ωB97X-D3(BJ) run on gaseous InFCl2, name: dichlorofluoroindium finished: zero-point energy = 0.109 eV
ωB97X-D3(BJ) run on gaseous Co(acac)2⁻, triplet, anion of: bis(acetylacetonato)cobalt (remark: a ground state's spin is unsure) finished: zero-point energy = 6.084 eV
ωB97X-D3(BJ) run on gaseous Ag(N2)⁺, singlet, cation of: (dinitrogen)silver finished: zero-point energy = 0.188 eV
ωB97X-D3(BJ) run on gaseous ScH(vinyl)2⁺, doublet, rearranged, cation of: hydridodivinylscandium finished: zero-point energy = 2.504 eV
ωB97X-D3(BJ) run on gaseous HOBr⁺, doublet, cation of: hypobromous acid finished: zero-point energy = 0.350 eV
ωB97X-D3(BJ) run on gaseous YCl3(NCMe), name: (acetonitrile)trichloroyttrium finished: zero-point energy = 1.369 eV
ωB97X-D3(BJ) run on gaseous InH2F⁺, doublet, rearranged, cation of: fluorodihydridoindium finished: zero-point energy = 0.382 eV
ωB97X-D3(BJ) run on gaseous CHF2Cl, name: chlorodifluoromethane finished: zero-point energy = 0.644 eV, lowest harmonic wavenumber = 369 cm-1, highest harmonic wavenumber = 3158 cm-1
ωB97X-D3(BJ) run on gaseous GaMe(vinyl)⁻, singlet, anion of: methyl(vinyl)gallium finished: zero-point energy = 2.022 eV
ωB97X-D3(BJ) run on gaseous SrH⁻, singlet, anion of: strontium monohydride finished: zero-point energy = 0.060 eV, harmonic wavenumber = 973 cm-1
ωB97X-D3(BJ) run on gaseous ZnMe(OSiMe3)⁻, doublet, anion of: methyl(trimethylsiloxo)zinc (remark: the ion is at best metastable) finished: zero-point energy = 4.056 eV
ωB97X-D3(BJ) run on gaseous AlH2(SH)⁻, doublet, anion of: dihydrido(sulfanyl)aluminium finished: zero-point energy = 0.568 eV, lowest harmonic wavenumber = 179 cm-1, highest harmonic wavenumber = 2749 cm-1
ωB97X-D3(BJ) run on gaseous CoCl(CO)⁺, quartet, cation of: carbonylchlorocobalt finished: zero-point energy = 0.231 eV
ωB97X-D3(BJ) run on gaseous AlCl(NEtMe)⁺, singlet, rearranged, cation of: chloro(ethylmethylamido)aluminium finished: zero-point energy = 3.075 eV
ωB97X-D3(BJ) run on gaseous AlMe(NHMe)⁺, singlet, cation of: methyl(methylamido)aluminium finished: zero-point energy = 2.473 eV
ωB97X-D3(BJ) run on gaseous H2S2⁺, doublet, cation of: disulfane finished: zero-point energy = 0.522 eV